Simulation summary

compound & space group & system & method & remark & photon energy at which the absorption coefficient reaches 1 μm⁻¹ [eV] \\
\hline
ScVO3 & Pnma & gap: HSE06, wavelength: 589, thickness: 500 & r2SCAN with independent particles and HSE06's gap, where absorption reaches 1 per μm & by direct transitions alone, 0.04 eV above the indirect gap & 2.73 \\
H2 K7 La5 O10 & C2/m & gap: HSE06, wavelength: 589, thickness: 500 & r2SCAN with independent particles and HSE06's gap, where absorption reaches 1 per μm & - & 3.98 \\
Al1 Fe1 Ga1 Se4 & I$\bar{4}$ & gap: HSE06, wavelength: 589, thickness: 500 & r2SCAN with independent particles and HSE06's gap, where absorption reaches 1 per μm & by direct transitions alone, 0.16 eV above the indirect gap & 2.79 \\
Ag1 Al8 O48 Y23 & P1 & gap: HSE06, wavelength: 589, thickness: 500 & r2SCAN with independent particles and HSE06's gap, where absorption reaches 1 per μm & by direct transitions alone, 0.03 eV above the indirect gap & 2.17 \\